Computed values

When KCdSb (space group P63/mmc) is calculated with PET-OMat-S (machine-learned potential), the E_f is -0.4 eV per atom. We ran rSCAN on AuK2I (space group Fm-3m) and found that its electron band mass is 0.42 m₀. We ran HSE06 on LaGe (space group Pnma) and found that its electronic density of states near the Fermi level (within about 0.2 eV) is 0.642 states/eV per atom. We ran r2SCAN on ordered Sr0.75Ca1.25As (space group C2) (under +2.25% shear between [010] and [001]) and found that its frequency of the lowest Γ-point optical mode (negative values denote imaginary frequencies) is 36.61 cm^-1. We ran HSE06 on Zn5CdSTe2Se3 (space group Cm) and found that its mean bond length at the Se site for 4-fold coordination is 2.517 Å and its mean bond length at the Te site for 4-fold coordination is 2.669 Å. When ordered AlSe0.5S0.5 (space group R3m) (cell parameters taken from In2SeS) is calculated with SCAN+rVV10, the calculated E_g is 0.5 eV. When ordered PbSi0.25Ge0.75 (space group Pmm2) is calculated with r2SCAN, the E_f is 0.2 eV per atom. We ran HSE06 on TiNb2Mo2N5 (space group P3m1) and found that its calculated E_g is 0.0 eV.